Calculated properties

[HSE06 ΔSCF on r2SCAN+rVV10 geometries] unpassivated silicon (100) in the p(2×2) tilted-dimer structure, C atom (bonded to 3 H and Pt; C-Pt 2.12 Å; one of 2 alike) of intact adsorbed Pt(MeCp)Me3, adsorbed at a surface density of 0.85 × 10¹⁴ per cm² (remark: not checked against measurements; partly dissociated, with a bond stretched by over 18%; at best metastable, as a reacted form is lower): core-level C 1s binding-energy shift (relative to C bonded to 3 H and Pt in gaseous Pt(MeCp)Me3) = -1.23 eV
[r2SCAN+rVV10] zinc blende AlN co-doped with 8.33% B and 8.33% La on the cation sites, relaxed lattice parameters and positions (zero stress), one Al40B4La4N48 SQS, no configurational averaging (remark: not checked against measurements): relative energy with respect to the wurtzite phase = 52.3 meV per formula unit
[DFT (r2SCAN)] nickel monoaluminide (Pm-3m, No. 221), Co_Al at the (112) APB, 1/2[11-1] translation across the fault plane: magnetic moment of Co at the site nearest the fault plane = 1.73 μ_B, magnetic moment of the cobalt atom at a site remote from the fault plane = 1.94 μ_B
[r2SCAN with half a core hole] InGaZnO4 quenched into the amorphous state at 270 K ps⁻¹, O atom (neighbours Ga at 1.82 Å (which has 4 O), Ga at 1.94 Å (5 O), Zn at 1.99 Å (4 O)), pristine structure from quench run 8, 1 eV line broadening, absolute energy scale set by the measured peak of ZnO (remark: such values missed their lab check; a learned potential made the glass): O K-edge absorption onset at a cross section of 0.25 Mb = 531.96 eV, center of mass of the O K-edge XAS spectrum between 528 and 548 eV = 539.46 eV, location of the 1st of 4 maxima in the O K-edge absorption cross-section = 534.3 eV, photon energy of O K-edge absorption peak 2 of 4 = 536.3 eV, energy of the 3rd of 4 peaks in the O K-edge XAS spectrum = 538.6 eV, O K-edge XAS peak position (4th of 4 peaks) = 544.1 eV